{"formula": "K3AcNp2S6", "sg": "C2/m", "xc": "r2SCAN+rVV10", "formation energy [eV/atom]": -2.02}
{"formula": "Y₂Ni₃IrGe₄", "sg": "P4̄m2", "xc": "DFT (r2SCAN)", "formation energy [eV/atom]": -0.75}
{"formula": "Cu3(TeO3)2I2", "sg": "C2/m", "xc": "r2SCAN+rVV10", "formation energy [eV/atom]": -0.79}
{"formula": "Na₂LaYS₄", "sg": "P2/m", "xc": "DFT (r2SCAN)", "formation energy [eV/atom]": -2.13}
{"formula": "CaPu₂Se₄", "sg": "I4̄2d", "xc": "DFT (r2SCAN)", "formation energy [eV/atom]": -2.05}
{"formula": "LiCd2InSe4", "sg": "Cm", "xc": "r2SCAN+rVV10", "formation energy [eV/atom]": -0.86}
{"formula": "Gd₃UO₇", "sg": "P1̄", "xc": "r2SCAN+U", "formation energy [eV/atom]": -3.79}
{"formula": "Ca₂Pd₂Pt₂P₃", "sg": "I4̄m2", "xc": "DFT (r2SCAN)", "formation energy [eV/atom]": -1.06}
{"formula": "SrPt2In2", "sg": "P21/m", "xc": "DFT (r2SCAN)", "formation energy [eV/atom]": -0.81}
{"formula": "LaMgPt", "sg": "P2₁/m", "xc": "DFT (r2SCAN)", "formation energy [eV/atom]": -0.95}
{"formula": "GdRuAsO", "sg": "P4/nmm", "xc": "DFT (r2SCAN)", "formation energy [eV/atom]": -2.02}
{"formula": "Ca₂Rh₂In", "sg": "C2/c", "xc": "DFT (r2SCAN)", "formation energy [eV/atom]": -0.56}
{"formula": "Ru₂Rh₆Pt", "sg": "C2/m", "xc": "DFT (r2SCAN)", "formation energy [eV/atom]": 0.00}
{"formula": "CaZn2GaSi", "sg": "I-4m2", "xc": "DFT (r2SCAN)", "formation energy [eV/atom]": -0.30}
{"formula": "Sr₅YS₆", "sg": "C2/m", "xc": "r2SCAN+rVV10", "formation energy [eV/atom]": -2.43}
{"formula": "K3PaCl7", "sg": "Cm", "xc": "r2SCAN+rVV10", "formation energy [eV/atom]": -2.30}
{"formula": "RbAg₄Cu₃F₁₂", "sg": "Im3̄", "xc": "DFT (r2SCAN)", "formation energy [eV/atom]": -1.67}
{"formula": "C₇H₂Ag₂O₆", "sg": "C2/c", "xc": "r2SCAN+rVV10", "formation energy [eV/atom]": -0.52}
{"formula": "half-Heusler ScPtSb", "xc": "DFT (r2SCAN)", "formation energy [eV/atom]": -1.31}
{"formula": "MgNbPt₆", "sg": "P4/mmm", "xc": "DFT (r2SCAN)", "formation energy [eV/atom]": -0.73}
{"formula": "C6H12MnN8O2", "sg": "C2/c", "xc": "r2SCAN+rVV10", "formation energy [eV/atom]": -0.20}
{"formula": "Sr₂CrO₃Br", "sg": "P4/nmm", "xc": "r2SCAN+U+rVV10", "formation energy [eV/atom]": -2.76}
{"formula": "Ba₂Pt₂Au", "sg": "Immm", "xc": "DFT (r2SCAN)", "formation energy [eV/atom]": -0.83}
{"formula": "In4GeSb2Po", "sg": "I-42m", "xc": "r2SCAN+rVV10", "formation energy [eV/atom]": -0.16}